Computed values

Eu₂Zn₇Al in P4̄m2, uniaxial [110] strain of +2% | DFT-r2SCAN (remark: doubtful) | D(E) averaged from about 0.2 eV below to about 0.2 eV above EF 0.960 states/eV per atom | ΔE vs. the undeformed cell 1.260 meV per atom
Ta₃NbW₂Ag₂ in Pmm2 | DFT (LDA) | D(E) averaged from about 0.2 eV below to about 0.2 eV above EF 0.860 states/eV per atom